Simulation summary

* platinum dialuminide (space group Fm-3m, cubic), sodium diffusion via vacancies, on the Al sublattice, in a pair with one Al vacancy: DFT (r2SCAN) (remark: this method missed its lab check) Ea for diffusion at constant cv 0.67 eV
* molybdenum monocarbide (space group P-6m2, hexagonal), lanthanum diffusion via vacancies, on the Mo sublattice, in a pair with one Mo vacancy: DFT (r2SCAN) (remark: this method missed its lab check) Ea for diffusion at constant cv 1.62 eV
* titanium disilicide (space group Cmcm, orthorhombic), cobalt diffusion via vacancies, Si-site substitution plus Si vacancy, a < c < b cell convention: PBEsol on r2SCAN geometries (remark: the same calculation in r2SCAN missed its lab check) Ea for diffusion at constant cv 1.44 eV
* hafnium monocarbide (space group Fm-3m, cubic), gold diffusion via vacancies, on the C sublattice, in a pair with one C vacancy: DFT (r2SCAN) (remark: this method missed its lab check) Ea for diffusion at constant cv 3.90 eV